Simulation summary

Si(100)-(2×1) with the dangling bond of each dimer atom saturated by H, band of the antisymmetric Ru-C stretch of CH bonded to two C and Ru (mixed with the skeletal bend at CH bonded to two C and Ru; one mode per cell) at the reacting site after the step Si-H* + RuCp2 → Si-Ru(C5H5)* + CpH, 1.2 nm² cell by GGA-PBEsol (remark: not checked against measurements; the product may have lower forms; rough, from few k-points) => in-plane IR intensity per cell (x + y) 4.6 km/mol
α-quartz SiO2(10-10) with 7.6 vicinal silanols per nm², band of the O-H stretch of weakly hydrogen-bonded OH bonded to Si (5 modes per cell), 1.3 nm² cell by r²SCAN+rVV10 (remark: not checked against measurements) => per-cell infrared absorption intensity for light polarized normal to the surface 45 km/mol